{"compound": "S on As's site with added H near the interface of Al2O3 on As-terminated In0.5Ga0.5As(001)", "system": "at a depth of 4.0 Å in In₀.₅Ga₀.₅As, measured from interface 1 between its upper As-terminated (001) face and Al₂O₃", "method": "HSE06", "remark": "one site in one model; one charge is only metastable; this method missed its lab check", "(+1/0) charge transition level above the VBM of In₀.₅Ga₀.₅As [eV]": -0.36}